Compound; Case; Method; Remark; Result
clean W(110) surface; "surface W atom (bonded to H and 10 W, and to B of the adsorbate; level with the adsorbate-free surface's top heavy atom; one of 3 alike) beside the adsorbed product of the step BH3 → BH2* + H*, θ = 0.88 nm⁻²"; RPBE ΔSCF on r2SCAN+rVV10 geometries; "its lab check passed, but had no case like this; the product may have lower forms"; "W 4f7/2 binding energy (referenced to the Fermi level, calibrated to one measured line) 31.30 eV; W 4f7/2 BE shift from the substrate signal -0.10 eV"
α-cristobalite SiO₂(101) surface with 4.9 single silanol groups per nm²; "W atom (in CH3Cl3W; bonded to C and 3 Cl, and to O of the surface) of the adsorbed product of the step O-WCl4* + AlMe3 → O-WMeCl3* + AlMe2Cl (earlier: WCl5 binds at O-H and loses Cl as HCl), θ = 0.61 nm⁻²"; r2SCAN ΔSCF on r2SCAN+rVV10 geometries; "its lab check passed, but had no case like this; its calibration, in a metal, may not carry over; the product may have lower forms; about the mean of a spin-split line; less sure for a transition metal in a compound"; W 4f7/2 BE (vs. E_vac of the adsorbate-free surface, one-point calibration to experiment) 40.54 eV